Simulation summary

CuPtSb (space group Cmce), (001) surface, 9.7 Å film by PBEsol → average DOS within approximately ±0.2 eV of the Fermi level 0.491 states/eV per atom
RhPd4Ni4, (100)-oriented slab, about 8 Å thick (on the ordered crystal's own axes), with Au for the outermost Ni by HSE06 → magnetization M 0.46 μB/atom
CsKMg2SbAs (space group Imm2) by r2SCAN → electron effective mass m* 0.18 mₑ
AgHg2AlS4 (space group I-42m, #121), point defect Cd_{Ag}, 1 in 5 by MACE-MPA-0 (machine-learned potential) → substitution energy -0.45 eV
PtSe2Br2, neutral point defect V_{Se} in a sheet, 20-atom cell, from the pure elements by r2SCAN → formation energy E_f 2.13 eV
Ti2TaMn (space group P4/mmm, #123) by TM (remark: doubtful: it includes the strain energy of another functional's geometry) → enthalpy of formation -0.10 eV per atom
ecandrewsite (ZnTiO3) by vdW-DF3-opt1 → computed energy band gap 3.06 eV; vs observed: band gap = 3.1 eV
Ge5SSe3Te (space group R3m, #160), point defect Ga_{Ge} (next to 3 S), 1 in 20 by HSE06 → substitution energy -0.25 eV
AlTaO4 (space group P21, #4) by r2SCAN → volumetric mass density 7.659 g/cm³, average nearest-neighbor distance ⟨d_NN⟩ 1.904 Å, unit cell dimension a 4.903 Å, unit-cell edge length b 4.728 Å, c 5.123 Å, conventional-cell β 96.89 degrees; vs observed: AlTaO4 (alumotantite, Pbcn): density = 7.47 g/cm³
(11-20) BaSrPtSi surface (space group R3m, #160), 10.7 Å film by r2SCAN → average DOS within approximately ±0.2 eV of the Fermi level 0.764 states/eV per atom
Zr2PdSb3 (space group P-4m2) by HSE06 → average DOS within approximately ±0.4 eV of the Fermi level 0.407 states/eV per atom
RbSr2TaO5 (space group Immm, #71) by r2SCAN → electron effective mass m* 1.46 mₑ
A15 Mo3Ge (space group Pm-3n), Sb substituting for Ge, 1 in 8 by HSE12s → average DOS within approximately ±0.4 eV of the Fermi level 0.410 states/eV per atom
BaSrGa2Al2 (space group P4mm, #99), point defect Li_{Ga} (site 1 of 2), 1 in 8 by PBEsol → substitution energy 1.29 eV
(10-10) B8 AlP surface, 15.5 Å film by r2SCAN → vacuum work function 5.97 eV
CoPt (space group I41/amd), (110) surface, 9.2 Å film by r2SCAN → computed energy band gap 0.00 eV; vs observed: bulk CoPt (P4/mmm): band gap = 0 eV (metallic, no gap)
Hf3NbAl2C2 (space group P3m1), Ge substituting for Al (next to 6 Al, 3 Hf and 3 Nb), 1 in 8 by r2SCAN → substitution energy -0.30 eV
B5N2P2As (space group I-4m2), Al substituting for B (next to 2 N), 1 in 25 by r2SCAN → substitution energy -0.29 eV
ScAu4Zn3 (space group P4/mmm, #123), neutral point defect V_{Zn} (site 2 of 3), 32-atom cell, from the pure elements by PET-OMat-S (machine-learned potential) → formation energy E_f 1.01 eV
NiCl2 (space group P63mc, #186), 2D sheet, 2 layers by MS2 → ionisation energy 7.09 eV
YAgZrS4 (space group Imma, #74) by MS0 → median photon energy hν for optical transitions 4.879 eV
TaNb2MoC2 (space group P3m1, #156), point defect Zr_{Ta}, 1 in 4 by TM (remark: doubtful: it includes the strain energy of another functional's geometry) → substitution energy 0.10 eV
Ti2NbCN2 (space group I4/mmm, #139), neutral point defect C_{i}, 30-atom cell, from the pure elements by OFR2 (remark: doubtful: it includes the strain energy of another functional's geometry) → formation energy E_f 4.69 eV
PtAu4Ag (space group Cmc21, #36) by HSE06 → average DOS within approximately ±0.4 eV of the Fermi level 0.279 states/eV per atom